Simulation summary

BaTiS₄ [No. 15] (+2% biaxial strain in the (100) plane) was studied in WC, where its average electron effective mass equals 2.82 mₑ.
LiLu₂NbO₆ [No. 14] (-1.6% biaxial strain in the (010) plane) was studied in HISS+SOC, where its average electron effective mass equals 1.20 mₑ.
Within HISS, ZrSO [No. 62] (remark: doubtful) is found to have an average electron effective mass of 0.88 mₑ.
Within rVV10, C₆H₈N₂O₂ [No. 14] (+2.4% biaxial strain in the (001) plane, other dimensions held) (remark: doubtful: the cell may not be fully relaxed) is found to have an average electron effective mass of 2.46 mₑ.
wurtzite CdS (-0.5% uniaxial strain along [1-100]) was studied in DFT-PBEsol, where its average electron effective mass equals 0.12 mₑ. In experiments on unstrained CdS (P63mc), the electron mass is 0.2 m_e (300 K).
ScOF [No. 59] was studied in TASK (remark: doubtful), where its average electron effective mass equals 1.95 mₑ.
rhombohedral Al₄C₃ (+3.38% shear strain between [0001] and [11-20]) was studied in DFT-HSE06, where its average electron effective mass equals 0.36 mₑ.
Be₂ZnCd₅S₈ [No. 5] was studied in SG4, where its average electron effective mass equals 0.19 mₑ.
Rb₂Sn₂SbBi [No. 156] was studied in DFT-r2SCAN (remark: doubtful: the gap is so narrow that the bands may be inverted), where its average electron effective mass equals 0.17 mₑ.
Within r²SCAN+D3(BJ), CO₂ [No. 205] (-1.5% uniaxial strain along [110]) is found to have an average electron effective mass of 0.70 mₑ.
Within DFT-PBEsol, BaCa5ZrO8 [Immm] is found to have an average electron effective mass of 0.69 mₑ.
Within rVV10, C16H22Br6F2Sb2Sn [P-1] (remark: doubtful) is found to have an average electron effective mass of 1.98 mₑ.
Within r²SCAN+D3(BJ), Mg₂CdSn₃O₆ [No. 8] (+2.25% shear strain between [100] and [010]) is found to have an average electron effective mass of 0.29 mₑ.
CsGeO₆Cl [No. 149] was studied in DFT-PBEsol, where its average electron effective mass equals 0.71 mₑ.
4H-SiC [No. 186] (+3.6% shear strain between [1-100] and [0001]) was studied in GFN1-xTB (tight binding) (remark: doubtful), where its average electron effective mass equals 0.54 mₑ. In experiments on unstrained SiC (4H, P63mc), the electron mass is 0.4 m_e (per valley with 3 valleys, used for Richardson constant on (0001)).
Within DFT-PBEsol, MgPtO3 [P6322] (remark: doubtful) is found to have an average electron effective mass of 1.30 mₑ.
CsRbLa₂O₄ [No. 187] was studied in DFT-PBEsol, where its average electron effective mass equals 0.62 mₑ.
Within DFT-PBEsol, Sr₅N₂Se₂ [No. 12] (at 6 GPa) is found to have an average electron effective mass of 0.25 mₑ.
Within DFT-r2SCAN, rutile SnO2 [P42/mnm] is found to have an average electron effective mass of 0.22 mₑ. When SnO2 (P42/mnm) is measured, the electron mass is 0.24 m_e (rutile).
Li2SnGeSe4 [Cm] was studied in DFT-PBEsol, where its average electron effective mass equals 0.31 mₑ.
Within HISS, 2H-SrNiO₃ (-1.5% uniaxial strain along [1-100]) (remark: doubtful) is found to have an average electron effective mass of 1.25 mₑ.
K₂CuAuI₆ [No. 139] was studied in DFT (LDA) (remark: doubtful: the gap is so narrow that the bands may be inverted), where its average electron effective mass equals 0.17 mₑ.
In₆Al₃GaP₁₀ [No. 6] (-3% biaxial strain in the (100) plane) was studied in DFT-PBEsol, where its average electron effective mass equals 0.39 mₑ.
theta-Al₂O₃ [No. 12] was studied in mBEEF (remark: doubtful: the differences between the cells may be largely numerical noise or rounding), where its average electron effective mass equals 0.40 mₑ.
C4H11NO2 [P21/c] (at 3 GPa) was studied in r²SCAN+D3(BJ), where its average electron effective mass equals 1.20 mₑ.
Within rVV10, C₁₀H₁₄MgN₄O₈ [No. 2] (remark: doubtful) is found to have an average electron effective mass of 3.28 mₑ.
Within r²SCAN+D3(BJ), C₁₄H₂₄Pb₂ [No. 12] is found to have an average electron effective mass of 2.12 mₑ.
Within DFT-PBEsol, ScGa₂AlN₄ [No. 6] (at 2 GPa) is found to have an average electron effective mass of 0.28 mₑ.
C₃I₃P₃ [No. 167] (at 3 GPa) was studied in HSE06+D3, where its average electron effective mass equals 0.51 mₑ.
YGeTaO6 [P312] was studied in N12, where its average electron effective mass equals 0.71 mₑ.
Within DFT-PBEsol, a 2D sheet of PbI₂ (-0.5% biaxial strain in its plane) is found to have an average electron effective mass of 0.25 mₑ.
Within vdW-DF3-opt1, CI2Se4 [Pna21] (at 4 GPa) is found to have an average electron effective mass of 0.33 mₑ.